NbMg₆O₈ (Cmme, #67), gap: G0W0, wavelength: 589, thickness: 500 by r²SCAN with independent particles and G0W0's gap, at long wavelengths => static refractive index in the independent-particle approximation 1.87, long-wavelength birefringence in the independent-particle approximation 0.259
Si2O3 (R-3c), gap: HSE06, wavelength: 589, thickness: 500 by r²SCAN with independent particles and HSE06's gap, at long wavelengths => static refractive index in the independent-particle approximation 1.61, long-wavelength birefringence in the independent-particle approximation 0.021 [experiment: Si2O3 (phase not stated): refractive index 1.55 (film, at 550 nm, substrate at 303 K)]
trirutile MoCr₂O₆, gap: G0W0, wavelength: 589, thickness: 500 by r²SCAN+U with independent particles and G0W0's gap, at long wavelengths => static refractive index in the independent-particle approximation 2.87, long-wavelength birefringence in the independent-particle approximation 0.130
Mg₉Ca₅LiP₉S (P3m1, #156), gap: G0W0, wavelength: 589, thickness: 500 by r²SCAN with independent particles and G0W0's gap, at long wavelengths => static refractive index in the independent-particle approximation 2.47, long-wavelength birefringence in the independent-particle approximation 0.034
BaGeO₂ (Cmcm, #63), gap: HSE06, wavelength: 589, thickness: 500 by r²SCAN with independent particles and HSE06's gap, at long wavelengths => static refractive index in the independent-particle approximation 2.42, long-wavelength birefringence in the independent-particle approximation 1.276
Re₂Rb₄O₉ (P1, #1), gap: G0W0, wavelength: 470, thickness: 500 by r²SCAN with independent particles and G0W0's gap, at long wavelengths => static refractive index in the independent-particle approximation 1.72, long-wavelength birefringence in the independent-particle approximation 0.076
cubic scandium oxide (Ia3̄, #206), gap: HSE06, wavelength: 589, thickness: 500 by r²SCAN with independent particles and HSE06's gap, at long wavelengths => static refractive index in the independent-particle approximation 1.98, long-wavelength birefringence in the independent-particle approximation 0.000 [experiment: refractive index 1.9943 (cubic, at 589 nm)]
HfO₂ (hafnium oxide) (Pnma, #62), gap: HSE06, wavelength: 589, thickness: 500 by r²SCAN with independent particles and HSE06's gap, at long wavelengths => static refractive index in the independent-particle approximation 1.92, long-wavelength birefringence in the independent-particle approximation 0.162 [experiment: HfO2 (phase not stated): refractive index 1.95 (infrared)]
InS₉ (R3̄, #148), gap: HSE06, wavelength: 589, thickness: 500 by r²SCAN with independent particles and HSE06's gap, at long wavelengths => static refractive index in the independent-particle approximation 2.59, long-wavelength birefringence in the independent-particle approximation 0.164
Ti₂MgO₄ (P4₁, #76), gap: own, wavelength: 589, thickness: 30 by r²SCAN+U with independent particles and r²SCAN+U's gap, at long wavelengths => static refractive index in the independent-particle approximation 2.30, long-wavelength birefringence in the independent-particle approximation 0.015
GaNaAs₄ (Pnma, #62), gap: G0W0, wavelength: 589, thickness: 30 by r²SCAN+rVV10 with independent particles and G0W0's gap, at long wavelengths => static refractive index in the independent-particle approximation 3.25, long-wavelength birefringence in the independent-particle approximation 0.266
CdLu₂S₄ (Fd3̄m, #227), gap: HSE06, wavelength: 400, thickness: 500 by r²SCAN+rVV10 with independent particles and HSE06's gap, at long wavelengths => static refractive index in the independent-particle approximation 2.37, long-wavelength birefringence in the independent-particle approximation 0.000